According to r²SCAN, CaScAu2Ga2 (P-3m1) (at 8 GPa) has a volume of 18.4 Å³/atom.

At the HSE level, Cu3Au-type Pt3Ti (constrained to the HfPt3 lattice) shows a calculated band gap of 0.00 eV.

At the MVS level, hexagonal GaBr2I (No. 194) shows a hole mass (harmonic mean over directions) of 1.135 m_e.

At the PET-OMat-S (machine-learned potential) level, tetragonal HfLaNaO4 (No. 129) (remark: without LO-TO splitting) shows a highest zone-center phonon frequency of 759 cm-1.

According to HSE06+D3(BJ), rhombohedral AlSe (No. 160) has a calculated smallest direct gap of 2.980 eV.

At the r²SCAN+rVV10 level, tetragonal Ag8Pt (No. 139) shows a volume of 16.6 Å³/atom.

At the GGA-PBEsol level, cubic GaNiMo2 (No. 216) shows a density of states within about 0.2 eV of the Fermi level of 0.976 states/eV per atom and a mean Fermi velocity of 2.672 10⁵ m/s.

At the MS-B86bl level, trigonal Zn3Se2Te (No. 156) shows a volume of 25.1 Å³/atom.